Computed values

Q: What does DFT-PBEsol give for NaIrS2 (P6_3/mmc) (remark: doubtful)?
A: The static dielectric constant κ is 14.4.

Task: estimate the DFT (r2SCAN) result for CsHO (Cmc21).
Answer: static dielectric constant κ 11.7

Q: What does DFT-PBEsol give for SrLaAgSeTe2 (Cmcm) (remark: doubtful)?
A: The static dielectric constant κ is 16.9.

Task: estimate the DFT-PBEsol result for SrMgC2O6 (R-3) (-1% biaxial strain parallel to (0001)).
Answer: static dielectric constant κ 9.1

Task: estimate the DFT-PBEsol result for BeCdO2 (Pmn2_1) (remark: doubtful).
Answer: static dielectric constant κ 12.4

Q: What does DFT (r2SCAN) give for Ag3AlGa2O6 (C2/m) (+1% [001] uniaxial strain)?
A: The static dielectric constant κ is 10.5.

Q: What does DFT (r2SCAN) give for Y2C3N6 (C2/m) (-1.2% biaxial strain parallel to (001))?
A: The static dielectric constant κ is 10.5.

Task: estimate the DFT-PBEsol result for AgCuAl2O4 (P-6m2).
Answer: static dielectric constant κ 10.1

Task: estimate the DFT-PBEsol result for CsAgMgTe2 (I-4m2) (uniaxial [100] strain of +3%, laterally clamped).
Answer: static dielectric constant κ 11.3

Task: estimate the DFT-PBEsol result for NaKSeO4 (I-4).
Answer: static dielectric constant κ 4.6

Task: estimate the DFT-PBEsol result for Cs2Na2ZrS3Se (P1) (fixed Cs2Ag2ZrS3Se cell).
Answer: static dielectric constant κ 7.6

Task: estimate the DFT-PBEsol result for Ba2SiS2Se2 (P2_1/m).
Answer: static dielectric constant κ 11.8

Q: What does DFT-PBEsol give for Rb2AsF5 (I4mm)?
A: The static dielectric constant κ is 7.0.

Q: What does DFT (r2SCAN) give for Cs2SnHgCl6 (R-3)?
A: The static dielectric constant κ is 20.8.

Task: estimate the DFT-PBEsol result for Sr2CdO3 (Immm) (remark: doubtful: two programs disagree under PBEsol).
Answer: static dielectric constant κ 35.2

Task: estimate the DFT-PBEsol result for Na3TlI4 (Cmmm).
Answer: static dielectric constant κ 9.8